{"compound": "CoTi", "system": "film with its surfaces parallel to the (001) planes, roughly 8 Å in thickness, outermost Co sites occupied by Ir", "method": "BEEF-vdW", "work function Φ [eV]": 4.80}
{"compound": "Ni2Ir5Fe2", "system": "film with its surfaces parallel to the (001) planes, ~11 Å thick, indexed on the ordered crystal's axes", "method": "rev-vdW-DF2", "remark": "not the ground state", "total magnetic moment per atom [Bohr magnetons per atom]": 0.62}